{"formula": "monoclinic Co2O(PO4)", "sg": "#15", "xc": "DFT-HSE06", "computed band gap [eV]": 2.29}
{"formula": "monoclinic C6H7N3O", "sg": "#15", "xc": "r2SCAN+rVV10", "computed band gap [eV]": 2.70}
{"formula": "orthorhombic RaLa2H8", "sg": "#71", "xc": "DFT-HSE06", "computed band gap [eV]": 2.47}
{"formula": "CuNiCr2O8", "sg": "C2/m", "xc": "DFT-HSE06", "computed band gap [eV]": 2.52}
{"formula": "UNpSbN2", "sg": "I4mm", "xc": "DFT-HSE06", "computed band gap [eV]": 0.00}
{"formula": "hexagonal Ba3MgH8", "sg": "#186", "xc": "DFT-r2SCAN", "computed band gap [eV]": 3.10}
{"formula": "monoclinic CrPuO6", "sg": "#5", "xc": "DFT-HSE06", "computed band gap [eV]": 2.96}
{"formula": "cubic Ag4Ru6O19", "sg": "#197", "xc": "DFT-HSE06", "computed band gap [eV]": 0.00}
{"formula": "triclinic TiSn2V3(PO4)6", "sg": "#1", "xc": "r2SCAN+U", "computed band gap [eV]": 0.59}
{"formula": "Mg2Cd3TeS4", "sg": "I-4m2", "xc": "GW (G0W0@r2SCAN)", "computed band gap [eV]": 2.23}
{"formula": "Na5SbO5", "sg": "C2/c", "xc": "DFT-HSE06", "computed band gap [eV]": 3.41}
{"formula": "hexagonal Y4GaN3", "sg": "#194", "xc": "DFT-HSE06", "computed band gap [eV]": 0.00}
{"formula": "Co3Ge2Si", "sg": "P1", "xc": "DFT-HSE06", "computed band gap [eV]": 0.00}
{"formula": "UB2O6", "sg": "C2/c", "xc": "DFT-HSE06", "computed band gap [eV]": 4.77}
{"formula": "CaCuP2O7", "sg": "P-1", "xc": "DFT-HSE06", "computed band gap [eV]": 4.19}
{"formula": "orthorhombic Mg2SiTe4", "sg": "#62", "xc": "DFT-HSE06", "computed band gap [eV]": 1.61}
{"formula": "triclinic YPSe3S", "sg": "#2", "xc": "DFT-HSE06", "computed band gap [eV]": 2.36}
{"formula": "monoclinic Ag4PbCl6", "sg": "#8", "xc": "DFT-HSE06", "computed band gap [eV]": 2.79}
{"formula": "IrSbTe", "sg": "P213", "xc": "GW (G0W0@r2SCAN)", "computed band gap [eV]": 1.12}
{"formula": "triclinic PbHCl3", "sg": "#2", "xc": "DFT-HSE06", "computed band gap [eV]": 4.71}
{"formula": "orthorhombic Ni4Sb", "sg": "#74", "xc": "DFT-r2SCAN", "computed band gap [eV]": 0.00}
{"formula": "tetragonal ordered Rb0.5K0.5MgAs", "sg": "#99", "xc": "r2SCAN+rVV10", "computed band gap [eV]": 1.68}
{"formula": "NaAuF5", "sg": "P-1", "xc": "DFT-HSE06", "computed band gap [eV]": 3.64}
{"formula": "trigonal Pd7Pt2", "sg": "#162", "xc": "DFT-HSE06", "computed band gap [eV]": 0.00}